First-principles data

At the RPA+ on HSE06's orbitals level, Ca hopping between interstitial positions in gallium monophosphide (zinc-blende, charge state +2) shows a three-dimensional diffusion barrier of 1.62 eV.

According to r²SCAN, monoclinic GdBiO4 in C2/c has a first-neighbor distance r(Bi–O) of 2.03 Å and a first-neighbor distance r(Gd–O) of 2.32 Å.

According to DD-RSH-CAM, Li at the Sr position (Li_Sr) in monoclinic Sr3ScP3 in P21/c (site multiplicity 4, Wyckoff letter e, coordinates 0.31 0.74 0.79) has a (+3/-1) thermodynamic transition level above the valence band edge of 0.55 eV and a (+3/-1) thermodynamic transition level below the conduction band edge of 2.13 eV.

At the r²SCAN level, hexagonal ZrAuGa (10-10) in P-6m2 (a half-occupied layer of Au termination above Ga) shows a WF of 4.31 eV.

According to r2SCAN with HSE06 band edges, Se on S's site in Ca3SeS2 in P-3m1 (in the growth that favours it most) has an E_f(q = 0, EF = E_VBM) of 0.08 eV.

At the r2SCAN with HSE06 band edges level, a vacant Pb site (Va_Pb) in triclinic PZT 75/25 in P1 (position 1a, x/a = 0.24, y/b = 0.5, z/c = 0.74) (remark: further charges may be stable) shows a number of unpaired electrons (q = -1) of 1 and a number of unpaired electrons (q = -2) of 0.00.

At the HSE level, Si at the Sb position (Si_Sb) in cubic NaBa4Sb3O12 in Im-3m (remark: further charges may be stable) shows a (+1/-1) thermodynamic transition level above the valence band edge of 1.09 eV and a (+1/-1) thermodynamic transition level below the conduction band edge of 2.49 eV.

According to r2SCAN with HSE06 band edges, a native N interstitial (N_i) in monoclinic Ga7BN8 in Cm (under the most favorable growth conditions for the defect) (remark: further charges may be stable) has a formation energy with the Fermi level at midgap of 4.00 eV.